Calculated properties

Crystal	Case	Theory	Remark	Result
a-In–Ga–Zn–O with cation ratio In:Ga:Zn = 1:1:4	O atom (neighbours Ga at 1.90 Å (which has 4 O), Ga at 1.93 Å (4 O), Zn at 2.04 Å (4 O), In at 2.33 Å (5 O); 3.16 Å from the defect) at an O vacancy (charge 0; the missing O was bonded to 2 In and 2 Zn; nearest metals In at 1.5 Å, Zn at 1.8 Å, Zn at 2.2 Å, Ga at 3.0 Å and In at 3.1 Å)	r²SCAN	not checked against measurements; a learned potential made the glass; with the core hole its sign may differ	O 1s XPS binding energy shift (initial-state approximation) referenced to the mean of all O sites in the defect-free film 0.68 eV; O 1s BE shift (initial state only, same atom, defective minus pristine) 0.80 eV
non-crystalline In-Ga oxide of metal composition In:Ga = 1:5	O atom (neighbours Ga at 1.83 Å (which has 4 O), Ga at 1.88 Å (4 O), Ga at 1.92 Å (4 O); 2.42 Å from the defect) at an O vacancy (charge +2; the missing O was bonded to 3 Ga; nearest metals Ga at 2.2 Å, Ga at 2.6 Å, Ga at 2.9 Å, Ga at 3.1 Å and Ga at 3.1 Å)	r²SCAN	not checked against measurements; a learned potential made the glass; without the cell's charged background, about 0.2 eV higher per unit of positive charge; with the core hole its sign may differ	O 1s XPS binding energy shift (initial-state approximation) referenced to the mean of all O sites in the defect-free film 1.21 eV; O 1s BE shift (initial state only, same atom, defective minus pristine) 0.89 eV
amorphous In-Zn oxide (In:Zn = 5:1)	O atom (bonded to 2 In and 1 Zn; to 2 In and 2 Zn without the defect; 2.58 Å from the defect) at an O vacancy with one H 2.1 Å away (charge -1; as H on metal; the missing O was bonded to 3 In; the metals nearest to the vacant site are In at 1.7 Å, In at 1.8 Å, In at 2.2 Å, In at 3.6 Å and In at 3.9 Å)	r²SCAN	not checked against measurements; a learned potential made the glass; the structure isn't a minimum in HSE06; metals trap two of the electrons, and in HSE06 such forms are almost never as stable as charge +1; without the cell's charged background, about 0.2 eV higher per unit of positive charge; with the core hole its sign may differ	O 1s XPS binding energy shift (initial-state approximation) referenced to the mean of all O sites in the defect-free film -0.15 eV; O 1s BE shift (initial state only, same atom, defective minus pristine) -0.25 eV
non-crystalline In-Zn oxide of metal composition In:Zn = 2:1	O atom (bonded to 2 In and 2 Zn; 3.41 Å from the defect) at interstitial H (charge -1; as a hydroxyl; nearest metals Zn at 2.2 Å, In at 2.3 Å, In at 2.4 Å, In at 2.6 Å and Zn at 2.7 Å)	r²SCAN	not checked against measurements; a learned potential made the glass; it may ionize in a larger cell; metals trap two of the electrons, and in HSE06 such forms are almost never as stable as charge +1; includes a lasting rearrangement of the glass; without the cell's charged background, about 0.2 eV higher per unit of positive charge; with the core hole its sign may differ	O 1s XPS binding energy shift (initial-state approximation) referenced to the mean of all O sites in the defect-free film 0.29 eV; O 1s BE shift (initial state only, same atom, defective minus pristine) 0.26 eV
a-In–Ga–Zn–O with cation ratio In:Ga:Zn = 3:1:1	O atom (bonded to 1 In and 2 Ga; to 2 In and 2 Ga without the defect; 3.76 Å from the defect) at interstitial H (charge -1; as a hydroxyl; nearest metals Ga at 2.5 Å, In at 2.6 Å, In at 2.6 Å, Ga at 2.6 Å and In at 3.1 Å)	r²SCAN	not checked against measurements; a learned potential made the glass; metals trap two of the electrons, and in HSE06 such forms are almost never as stable as charge +1; without the cell's charged background, about 0.2 eV higher per unit of positive charge; with the core hole its sign may differ	O 1s XPS binding energy shift (initial-state approximation) referenced to the mean of all O sites in the defect-free film 0.66 eV; O 1s BE shift (initial state only, same atom, defective minus pristine) 0.10 eV
non-crystalline Ga-Zn oxide of metal composition Ga:Zn = 5:1	O atom (bonded to 3 Ga; 3.46 Å from the defect) at interstitial H (charge -1; as H on metal; nearest metals Ga at 1.6 Å, Ga at 2.7 Å, Ga at 3.2 Å, Ga at 3.2 Å and Zn at 3.4 Å)	r²SCAN	not checked against measurements; a learned potential made the glass; usually not the lowest form at this charge; includes a lasting rearrangement of the glass; without the cell's charged background, about 0.2 eV higher per unit of positive charge; with the core hole its sign may differ	O 1s XPS binding energy shift (initial-state approximation) referenced to the mean of all O sites in the defect-free film -0.48 eV; O 1s BE shift (initial state only, same atom, defective minus pristine) -0.18 eV
non-crystalline In-Ga oxide of metal composition In:Ga = 2:1	O atom (bonded to 2 In and 1 Ga; 3.38 Å from the defect) at interstitial H (charge +1; as a hydroxyl; nearest metals Ga at 2.4 Å, In at 2.6 Å, Ga at 2.8 Å, Ga at 2.9 Å and In at 3.0 Å)	r²SCAN	not checked against measurements; a learned potential made the glass; without the cell's charged background, about 0.2 eV higher per unit of positive charge; with the core hole its sign may differ	O 1s XPS binding energy shift (initial-state approximation) referenced to the mean of all O sites in the defect-free film 0.13 eV; O 1s BE shift (initial state only, same atom, defective minus pristine) 0.08 eV
a-In–Ga–Zn–O with cation ratio In:Ga:Zn = 5:1:3	O atom (neighbours Ga at 1.87 Å (which has 4 O), Zn at 1.96 Å (4 O), Zn at 2.04 Å (5 O), Zn at 2.08 Å (4 O)), defect-free, quenched sample 5	r²SCAN	not checked against measurements; a learned potential made the glass	O 1s XPS binding energy shift (initial-state approximation) referenced to the mean of all O sites in the defect-free film 0.63 eV
non-crystalline In-Zn oxide of metal composition In:Zn = 1:5	O atom (bonded to 2 In and 2 Zn; 3.29 Å from the defect) at an O vacancy (charge 0; the missing O was bonded to 1 In and 3 Zn; nearest metals In at 2.1 Å, Zn at 2.2 Å, Zn at 2.5 Å, Zn at 2.7 Å and Zn at 3.1 Å)	r²SCAN	not checked against measurements; a learned potential made the glass; it may ionize in a larger cell; with the core hole its sign may differ	O 1s XPS binding energy shift (initial-state approximation) referenced to the mean of all O sites in the defect-free film 0.35 eV; O 1s BE shift (initial state only, same atom, defective minus pristine) 0.06 eV
Ga2O3 in the amorphous phase	O atom (bonded to 3 Ga; 2.77 Å from the defect) at interstitial H (charge +1; as a hydroxyl; nearest metals Ga at 2.3 Å, Ga at 2.4 Å, Ga at 2.4 Å, Ga at 2.5 Å and Ga at 2.9 Å)	r²SCAN	not checked against measurements; a learned potential made the glass; without the cell's charged background, about 0.2 eV higher per unit of positive charge; with the core hole its sign may differ	O 1s XPS binding energy shift (initial-state approximation) referenced to the mean of all O sites in the defect-free film 0.94 eV; O 1s BE shift (initial state only, same atom, defective minus pristine) 0.35 eV
amorphous In-Zn oxide (In:Zn = 1:2)	O atom (neighbours Zn at 1.92 Å (which has 4 O), Zn at 1.92 Å (4 O), Zn at 2.01 Å (4 O), Zn at 2.20 Å (4 O)), defect-free, quenched sample 3	r²SCAN	not checked against measurements; a learned potential made the glass	O 1s XPS binding energy shift (initial-state approximation) referenced to the mean of all O sites in the defect-free film 0.29 eV
a-In–Ga–Zn–O with cation ratio In:Ga:Zn = 3:2:1	O atom (bonded to 4 In; 3.46 Å from the defect) at interstitial H (charge +1; as a hydroxyl; nearest metals In at 2.6 Å, In at 2.7 Å, In at 2.7 Å, Ga at 2.8 Å and In at 3.0 Å)	r²SCAN	not checked against measurements; a learned potential made the glass; without the cell's charged background, about 0.2 eV higher per unit of positive charge; with the core hole its sign may differ	O 1s XPS binding energy shift (initial-state approximation) referenced to the mean of all O sites in the defect-free film 0.21 eV; O 1s BE shift (initial state only, same atom, defective minus pristine) -0.27 eV